Calculated properties

r²SCAN on r²SCAN+rVV10 geometries gives a surface Co atom (bonded to 9 Co, and to C of the adsorbate; level with the adsorbate-free surface's top heavy atom; one of 8 alike) beside the adsorbed product of the step AlMe* → Al* + Me* (earlier: AlMe3 monomer dissociates at its bond to Me, then the fragment gives Me to the face) on bare Co(0001) surface (coverage 1.19 per nm²) (remark: the product may have lower forms) a Bader charge on Co in the ground state of 0.11 e, a Bader charge of Co with the core hole (hole charge included) of -0.01 e, a local spin magnetic moment on Co in the ground state of 1.83 Bohr magnetons and a Co local spin moment in the core-ionized state of 0.48 Bohr magnetons.

rev-vdW-DF2 predicts that an ordered monolayer of the carboxylic acid C9H18O2 (R-COOH → RCOO* + ½ H2, R = octyl) on bare Ni(111) (3.85 molecules per nm², 1 per cell) has a no. of gauche bonds in tails of 0 per cell, an avg. no. of bonds to substrate of 2 per molecule and an average O(molecule)–Ni(surface) bond distance of 1.94 Å.

r²SCAN on HSE06 geometries gives niobium substituting for hafnium neighboring yttrium substituting for hafnium in monoclinic HfO2 (P2_1/c) (charge +1, spin 1/2, about C1 symmetry, nucleus: Nb with 7 O at 1.88 to 2.24 Å, part of the defect, 3.71 Å from the atom with the most spin) (remark: transition-metal guests' couplings missed their lab check; in a test radical the isotropic part was over 25% off the all-electron value) an isotropic HFCC of niobium-93 of -2.07 MHz and a dipolar ⁹³Nb hyperfine coupling T (A∥ = A_iso + 2T) of 0.27 MHz.

PBEsol on r²SCAN+rVV10 geometries predicts that a substrate-free Hf0.5Zr0.5O2 film with a thickness of 4 cation layers, cut parallel to the (101) plane of the polar Pca21 crystal (polar axis c, Hf and Zr in alternate planes, 1×2 cell, with 1 × (O²⁻ added on the positive face and O²⁻ taken off on the negative face) per 74 Å² cell) (remark: not checked against measurements; it may have no barrier to the lower form; only metastable) has an electron potential energy in vacuum outside the positive polar surface minus that outside the negative one of 0.04 eV.

hybrid DFT (HSE06) gives germanium substituting for silicon neighboring nitrogen substituting for oxygen in α-quartz SiO2 (in its lowest form at each charge) (remark: the supercell may bias an open shell's anisotropy; not checked against measurements) a strain derivative of the formation energy in charge state 0 under tensile biaxial strain in the (001) plane of -17 meV/%, a strain derivative of the defect formation energy for uniaxial stress along [100] (tensile strain positive), charge state 0, minimum over defect orientations of -19 meV/% and a strain derivative of the defect formation energy for uniaxial stress along [100] (tensile strain positive), charge state 0, maximum over defect orientations of -3 meV/%.

rev-vdW-DF2 gives the reaction CO* → C* + O* on Al/Co-terminated CoAl(110) precovered with 6.6 AlCl per nm² (0.91 nm² cell) (remark: this method missed its lab check on clean surfaces' barriers; any barrier to entering the layer is left out) an apparent activation energy relative to the gas-phase reactant of -0.07 eV.

PBEsol ΔSCF on r²SCAN+rVV10 geometries predicts that a Zr atom (in C9H17N2Zr; bonded to 2 N and 5 C, and to Si of the surface) of the adsorbed product of the step Si-H* + ZrCp(NMe2)3 → Si-Zr(C5H5)(NMe2)2* + HNMe2 on hydrogen-passivated Si0.5Ge0.5(100)-2×1 surface (one H on each dimer atom) (coverage 0.82 per nm²) (remark: its lab check passed, but had no case like this; one random arrangement of the alloy; its calibration, in a metal, may not carry over; the product may have lower forms; less sure for a transition metal in a compound) has a binding energy Eb of the zirconium 3d5/2 level with respect to the vacuum level of the surface without adsorbates (calibrated to one measured line) of 184.90 eV.

RPBE//r²SCAN+rVV10 predicts that the etch step (*Si)2(*SiCl)SiCl + Cl(g) → (*Si)2SiCl2 + *SiCl• (Cl• breaking the Si-Si dimer bond; biaxially strained by -2%) on silicon (100)-(2×1) with a single chlorine on each dimer atom (1.14 nm² cell) (remark: r2SCAN+rVV10 missed its lab check on barriers; a barrierless path may exist; its electronic state is in doubt; semilocal DFT tends to lower or remove radicals' barriers; the saddle may be that of another motion) has an intrinsic barrier from the adsorbed state of 0.28 eV and an overall activation energy, taken as the largest climb from any state to a later one of 0.28 eV.

rev-vdW-DF2 gives SiBrCl* dissociation into SiCl* + Br* on ScSi(010) (Sc/Si termination, c < a < b setting) (remark: the saddle is mainly another motion than the bond's breaking) a breaking Si-Br bond distance at the TS of 2.77 Å, an absolute value of the transition-state imaginary frequency, frozen slab of 12 cm-1, a total net Bader charge of the adsorbed species in the TS geometry of -1.48 e and a zero-point vibrational energy correction to the forward reaction barrier of 0.00 eV.

r²SCAN-D4//ωB97X-D3(BJ) predicts that the gas-phase formation of Y(HCOO)Cl2 and HCl from YCl3 and HCOOH by protonolysis (remark: the same calculation in ωB97M-V missed its lab check on transition metals' reaction enthalpies) has an enthalpy of reaction at 298 K of -50.6 kJ mol⁻¹.

r²SCAN+rVV10 predicts that the reaction S-H* + Si2Cl6 → S-Si(SiCl3)Cl2* + HCl (first ligand exchange; SiCl3 = trichlorosilyl) on Ge(100)-(2×1), with one SH and one H on each dimer, and every SH on the same side of the row (1.28 nm² cell) (remark: this method missed its lab check on barriers) has a forward reaction barrier from the adsorbed state of 0.89 eV, an apparent barrier referenced to separated reactants of 0.49 eV, a reverse activation energy from the adsorbed products of 0.37 eV and an overall energy barrier including desorption (largest rise from any state to a later one) of 0.89 eV.

DFT (r2SCAN) predicts that W on Ga's site with added H near the interface of amorphous Al2O3 on β-Ga2O3(-201) (2.3 Å into the β-Ga2O3 from interface 1) (remark: one site in one model; the passivant doesn't stay bonded at the defect; its depth differs with its charge; not checked against measurements) has a passivation reaction energy (negative if exothermic) exchanging atoms with H2 molecules (Fermi level at mid-gap of β-Ga2O3) of -0.60 eV.

DFT (r2SCAN) gives copper substituting for gallium in GaN (neutral, 2 unpaired electrons) (remark: rough, as its electronic state depends on the k-points) an on-site force constant of Cu along the softest direction of 9.1 eV/Å², an on-site force constant of Cu along the intermediate principal axis of 10.2 eV/Å² and an on-site force constant of Cu along the stiffest direction of 12.6 eV/Å².

HSE06 on r²SCAN geometries predicts that an O atom (bonded to 2 In and 1 Zn; 2.87 Å from the defect) at an O vacancy holding one H (charge +1; as H on metal; the missing O was bonded to 2 In and 1 Ga; nearest metals Ga at 1.8 Å, In at 2.5 Å, In at 2.5 Å, Zn at 3.2 Å and In at 3.6 Å) in amorphous oxide with a metal composition of In:Ga:Zn = 5:1:6 (remark: such values missed their lab check; a learned potential made the glass) has a NQCC C_Q for ¹⁷O of 4.84 MHz.

DFT (r2SCAN) predicts that an O atom (bonded to 2 In and 2 Ga; 2.61 Å from the defect) at an O vacancy (charge 0; the missing O was bonded to 3 In; nearest metals In at 1.7 Å, In at 2.1 Å, In at 2.5 Å, In at 3.1 Å and In at 3.1 Å) in amorphous oxide with a metal composition of In:Ga:Zn = 4:1:1 (remark: such values missed their lab check; a learned potential made the glass; it may ionize in a larger cell) has a NQCC C_Q for ¹⁷O of -3.58 MHz and an EFG asymmetry parameter η of 0.52.

hybrid DFT (HSE06) predicts that C on Si's site next to S on C's site in 4H-SiC (P63mc) (4H polytype, charge +1, spin 1/2, on the hexagonal site of C and the quasi-cubic site of Si, about Cs symmetry, nucleus: C with 4 Si at 1.87 to 1.90 Å, 4.34 Å from the atom with the most spin, mean of 2 alike) has an A_iso(¹³C) of 15.7 MHz, a ¹³C anisotropic hyperfine parameter b (A∥ = a + 2b) of 1.33 MHz, a N↑ − N↓ in the atom's Voronoi cell of 0.014 electrons, a s contribution to the site's PAW-sphere spin magnetisation of 0.003 electrons and a l = 1 component of the spin population in the atom's PAW sphere of 0.006 electrons.